| Crystal | Symmetry | Case | Theory | Remark | Result |
|---|---|---|---|---|---|
| Al3As5Ga3Sb | P3m1 | biaxially strained by -2% in the (0001) plane | r²SCAN | without LO-TO splitting | top optical phonon 388 cm-1 |
| FeMn12Sr | Fm-3c | - | GGA-PBE | - | lattice constant a 11.19 Å |